[BEEF-vdW] In₂GaLa₃ (P4/mmm, tetragonal): computed band gap Eg = 0.00 eV